- reduced-density amorphous InGaZnO<sub>4</sub> (ρ = 5.53 g cm⁻³), In atom (bonded to 5 O; 3.46 Å from the defect) at an O vacancy holding one H (charge -1; as H on metal; the missing O was bonded to 1 In and 2 Ga; nearest metals Ga at 1.6 Å, In at 2.1 Å, Ga at 2.5 Å, Zn at 3.4 Å and In at 3.5 Å): LAK on r²SCAN geometries (remark: such values missed their lab check, which had only other elements; a learned potential made the glass; metals trap two of the electrons, and in HSE06 such forms are almost never as stable as charge +1; includes a lasting rearrangement of the glass) quadrupole coupling constant C_Q of ¹¹⁵In 273 MHz